Cu2SiSe3 (No. 36), (100) surface, d_slab = 17.2 Å | vdW-DF3-opt1 | valence band maximum below the vacuum level 5.0 eV
BaFeS2O8 (No. 147) | r2SCAN | length of lattice vector a 5.060 angstrom | lattice parameter c 7.434 angstrom